4H-SiC (space group P63mc), Be on Si's site next to vanadium (V, which isn't a vacancy) on Si's site, 4H polytype, charge 0, spin 1/2, on the hexagonal site of Si and the quasi-cubic site of Si, about C1 symmetry
functional: HSE06 hybrid DFT
total beryllium spin population: 0.06 electrons
total carbon spin population: 0.89 electrons
total silicon spin population: 0.04 electrons
total vanadium spin population: 0.01 electrons

MoF6 on aminated monoclinic HfO2(001) bearing 3.8 nm⁻² bridging NH2 and 3.8 nm⁻² bridging OH, coverage 0.95 per nm², reacted: split into MoF5 (on O) and F (on Hf), 1 Mo-F bond opened
functional: HSE06-D3//r²SCAN+rVV10
remark: not checked against measurements; the surface is metastable, as it has a lower form; other products may be lower
adsorption energy with surface reaction, referenced to the gas-phase molecule (exothermic negative): -2.84 eV

silicon (Si) (space group #227), N on Si's site at the intrinsic stacking fault on (111), q = 0, impurity together with the carrier it contributes, as at high dopant concentration
functional: r2SCAN meta-GGA
Q_Bader(N), site nearest the fault plane: -2.27 e
nearest-neighbour distance of N at the site closest to the fault plane: 1.842 angstrom
Bader charge of N far from the fault: -2.26 e
distance between N and its closest neighboring atom, far from the fault: 1.845 angstrom
defect relaxation volume away from the fault, in the bulk-like region: -18.6 Å3

aqueous H2O2 etching of the Hf-O bond in a Hf(OH)3-OZr(OH)3 cluster modelling doped or mixed HfO2 (O-O bond of H2O2 not broken), pathway other than the lowest located, new ligand first coordinates at the metal center, 3 additional waters treated explicitly, 1 molar etchant
functional: ωB97M-V/C-PCM//B3LYP-D4
remark: this method missed its lab check; the metal has fewer neighbors than in many solids, so may react far more easily than its film; the metal may hold too few waters; ωB97M-V's barriers on metals are below measured ones; forms with a further bridge, which can be much lower, were left out
Gibbs free energy barrier at 25 °C (largest rise from the reactants or any preceding minimum): 65.5 kJ mol⁻¹

α-cristobalite SiO2(101) with 4.9 single silanols per nm², band of the symmetric C-H stretch of CH3 bonded to Ga (2 modes per cell) at the reacting site after the step O-SiMe3* + GaMe3 → O-GaMe2* + SiMe4 (earlier: SiMe3(NMe2) binds at O-H and loses NMe2 as HNMe2), 1.6 nm² cell
functional: DFT (PBEsol)
remark: such values missed their lab check in r2SCAN+rVV10; the product may have lower forms
ω_harm (intensity-weighted mean): 2961 cm^-1

one Mo atom adsorbed on two epitaxial Mo monolayers constrained to the in-plane lattice of their Ru(0001) substrate
functional: transition-state theory on RPBE
remark: not checked against measurements; the adatom is partly embedded, or the surface buckles under it; probably depends on the cell's size; the added element's arrangement is assumed; the prefactor is assumed, and may be tenfold off
per-path rate constant for hopping in the lowest-barrier direction at 25 °C: 8.1e+06 s⁻¹
per-path rate constant for hopping in the lowest-barrier direction at 100 °C: 1.6e+08 s⁻¹
per-path rate constant for hopping in the lowest-barrier direction at 250 °C: 4.8e+09 s⁻¹
per-path rate constant for hopping in the lowest-barrier direction at 400 °C: 3.5e+10 s⁻¹

Al-terminated NiAl(100) with one Ni atom 4.3 Å below the surface replaced by Ir
functional: rev-vdW-DF2
z(Ir) − z(top atoms of clean surface): -4.27 angstrom
off-center displacement of Ir: 0.04 angstrom
d_min(Ir–Al): 2.54 angstrom
d_min(Ir–Ni): 2.87 angstrom
Bader charge of the iridium atom: -3.10 e
greatest distance moved by a host atom: 0.09 angstrom

ordered Hf0.5Zr0.5O2 (space group #7), Va(O)-Mg(Hf) associate, atomically ordered alloy, global-minimum geometry for each charge state q
functional: HSE06 hybrid DFT
remark: not checked against measurements
ΔV_rel (q = -1, E_F = E_V): 0.5 Å3
relaxation volume for q = -1, E_F at the CBM: -1.3 Å3